Sb4TeSe3Br4 in P3m1 was studied in TM, where its m_e* equals 0.32 m_0.